{"formula": "TiNi7", "sg": "P-6m2", "xc": "SevenNet-l3i5 (machine-learned potential)", "bulk modulus B0 [GPa]": 194}
{"formula": "YPd5Al2", "sg": "I4/mmm", "xc": "PBEsol", "density of states within about 0.2 eV of the Fermi energy [states/eV per atom]": 0.266}
{"formula": "Pd2Si", "sg": "P63/mmc", "case": "under 5 GPa", "xc": "vdW-DF", "density of states within about 0.2 eV of the Fermi energy [states/eV per atom]": 0.427}
{"formula": "Hf2Ni6B", "sg": "Fm-3m", "xc": "PBEsol", "atomic volume [Å3/atom]": 11.9}
{"formula": "Ni4Cu5", "sg": "I4/mmm", "xc": "r2SCAN", "elastic stiffness coefficient c13 [GPa]": 153.8, "elastic stiffness coefficient c33 [GPa]": 237.1, "elastic stiffness coefficient c44 [GPa]": 107.5, "highest spin moment of any atom [Bohr magnetons]": 0.472, "Poisson's ratio (Voigt–Reuss–Hill average)": 0.328, "polycrystalline longitudinal elastic wave velocity vl [km s⁻¹]": 5.476}
{"formula": "Ba4Zr3O10", "sg": "I4/mmm", "xc": "MACE-MPA-0 (machine-learned potential)", "atomic volume [Å3/atom]": 16.3}
{"formula": "Ti5Rh3", "sg": "P4/mmm", "xc": "MS-B86bl", "remark": "doubtful: it includes the strain energy of another functional's geometry", "formation energy from the elements [eV per atom]": -0.70}
{"formula": "TaNb2W3Al2", "sg": "C2", "xc": "AM05", "density of states within about 0.2 eV of the Fermi energy [states/eV per atom]": 0.989}
{"formula": "IrRh3Al12", "sg": "Imm2", "case": "+1.8% shear, axes [100] and [001]", "xc": "PBEsol", "density of states within about 0.4 eV of the Fermi energy [states/eV per atom]": 0.223, "E_strain [meV/atom]": 0.437, "τ [GPa]": 0.570}
{"formula": "Al3O", "sg": "P6322", "xc": "r2SCAN", "formation energy from the elements [eV per atom]": -0.59}
{"formula": "Ga2RuIr", "sg": "Fm-3m", "xc": "HSE06", "bulk modulus B0 [GPa]": 244}
{"formula": "Hf5ZrSe3", "sg": "R3", "case": "with the lattice vectors of Hf5ZrS3", "xc": "MS-B86bl", "density of states within about 0.2 eV of the Fermi energy [states/eV per atom]": 0.260}
{"formula": "Cu2SnP2", "sg": "P-3m1", "xc": "AM05", "density of states within about 0.2 eV of the Fermi energy [states/eV per atom]": 0.443}
{"formula": "Ba3InO", "sg": "Pm-3m", "xc": "PBEsol", "remark": "without LO-TO splitting", "top zone-centre optical mode [cm⁻¹]": 145}
{"formula": "BaBi4O6Br2", "sg": "I4/mmm", "xc": "optB86b-vdW", "density of states within about 0.4 eV of the Fermi energy [states/eV per atom]": 0.181}
{"formula": "HfNbS3Te", "sg": "P3m1", "case": "-1.5% uniaxial strain along [1-100]", "xc": "HSE06", "calculated Eg [eV]": 0.00}